Computed values

2H-tantalum diselenide, ε_[1-100] = -0.8%, uniaxial | r2SCAN+D3(BJ) | wavenumber of the lowest-lying optical phonon at the Brillouin zone centre (negative if imaginary): 17.23 cm⁻¹
Cu2Lu2STe3 (C2, #5), lattice parameters set to Cu2In2STe3 values | DFT (r2SCAN) | wavenumber of the lowest-lying optical phonon at the Brillouin zone centre (negative if imaginary): 29.04 cm⁻¹
Ta2Nb3Mn (R-3m, #166) | MACE-MPA-0 (machine-learned potential) | wavenumber of the lowest-lying optical phonon at the Brillouin zone centre (negative if imaginary): 99.48 cm⁻¹
HfCu3S4 (I-42m, #121) | PET-MAD-S 1.6 (machine-learned potential) | wavenumber of the lowest-lying optical phonon at the Brillouin zone centre (negative if imaginary): 68.01 cm⁻¹
CdPb2S3 (Immm, #71), ε_biax = +1.6% in the (001) plane | DFT (PBEsol) | wavenumber of the lowest-lying optical phonon at the Brillouin zone centre (negative if imaginary): -60.02 cm⁻¹
TaInO2 (R-3m) | DFT (r2SCAN) | wavenumber of the lowest-lying optical phonon at the Brillouin zone centre (negative if imaginary): 38.51 cm⁻¹
Nb3Ta4Mo (P4/mmm) | PET-OMat-S (machine-learned potential) | wavenumber of the lowest-lying optical phonon at the Brillouin zone centre (negative if imaginary): 33.75 cm⁻¹
GaAl4P2As3 (I-4m2) | DFT (r2SCAN) | wavenumber of the lowest-lying optical phonon at the Brillouin zone centre (negative if imaginary): 78.53 cm⁻¹
AlGaSnI6 (R3, #146), ε_[1-100] = +1%, uniaxial | DFT (LDA) | wavenumber of the lowest-lying optical phonon at the Brillouin zone centre (negative if imaginary): 29.57 cm⁻¹
RuPtGaAl (F-43m, #216) | HISS | wavenumber of the lowest-lying optical phonon at the Brillouin zone centre (negative if imaginary): 176.3 cm⁻¹
InAl3Ga3P4Sb3 (Cm), -3% biaxial strain in the (001) plane | hybrid DFT (HSE06) | wavenumber of the lowest-lying optical phonon at the Brillouin zone centre (negative if imaginary): 37.31 cm⁻¹
CaCd2Zn2S5 (R3m, #160) | DFT (PBEsol) | wavenumber of the lowest-lying optical phonon at the Brillouin zone centre (negative if imaginary): 11.14 cm⁻¹